Computed values

formula	system	theory	remark	result
perovskite BaTiO3 with 1 Sc for Ti and 1 Nb for Ti in 8 formula units	lowest arrangement found, stress-free, space group Cm, pseudocubic axes a ≤ b ≤ c	PBEsol on r2SCAN+rVV10 geometries	not checked against measurements	average barium Born charge along a 2.77 e; average Z*bb(Ba) 2.77 e; mean Z*cc(Ba) 2.82 e; average titanium Born charge along a 6.18 e; average Z*bb(Ti) 6.18 e; mean Z*cc(Ti) 5.67 e
8-formula-unit perovskite BaZrO₃ cell containing 1 Sc and 1 Ta in place of Zr atoms	lowest-energy configuration found, zero stress, space group P4/mmm, pseudocubic axes with a ≤ b ≤ c	PBEsol on r2SCAN+rVV10 geometries	not checked against measurements; its symmetry isn't settled	average barium Born charge along a 2.75 e; average Z*bb(Ba) 2.75 e; mean Z*cc(Ba) 2.76 e; average zirconium Born charge along a 6.12 e; average Z*bb(Zr) 6.12 e; mean Z*cc(Zr) 6.14 e
8-formula-unit perovskite BaTiO₃ cell containing 1 Bi and 1 Na in place of Ba atoms	lowest-energy config. found, stress = 0, SG Cm, pseudocubic a ≤ b ≤ c	PBEsol on r2SCAN+rVV10 geometries	not checked against measurements; functionals give different space groups	average barium Born charge along a 2.76 e; average Z*bb(Ba) 2.76 e; mean Z*cc(Ba) 2.86 e; average bismuth Born charge along a 4.68 e; average Z*bb(Bi) 4.68 e; mean Z*cc(Bi) 3.90 e